{"compound": "BaSr3Pb4", "space_group": "#8", "system": "under biaxial strain of -1% in the (001) plane", "method": "DFT-PBE", "density of states within about 0.2 eV of the Fermi level [states/eV per atom]": 0.458, "energy relative to the unstrained cell [meV/atom]": 1.658, "mean in-plane stress, positive in tension [GPa]": -0.654}
{"compound": "BiFeO3", "space_group": "R3c", "system": "+1.5% biaxial strain in the (0001) plane, other dimensions held", "method": "DFT-PBEsol", "remark": "not the ground state", "density of states within about 0.2 eV of the Fermi level [states/eV per atom]": 0.635, "spin polarisation near the Fermi level [%]": -56.50, "largest spin moment on one atom [μB]": 2.943, "mean in-plane stress, positive in tension [GPa]": 4.598, "expt.": "unstrained BiFeO3 (R3c): ordered moment 3.75 μB (for Fe)"}